Simulation summary

SO2 adsorbed on bare RuAl(110), coverage 1.00 per nm², intact by vdW-DF2 → d_min(S_ads-Ru_surf) 2.33 angstrom
H2S/Ru(10-10), clean surface, not dissociated, surface concentration 1.09E14 cm-2 by vdW-DF2 (remark: at best metastable, as a reacted form is lower in r2SCAN+rVV10) → d_min(S_ads-Ru_surf) 2.46 angstrom
EtSH/RuO2(110) (clean surface), not dissociated, surface concentration 0.85E14 cm-2 by rev-vdW-DF2 (remark: at best metastable, as a reacted form is lower in r2SCAN+rVV10) → d_min(S_ads-Ru_surf) 2.42 angstrom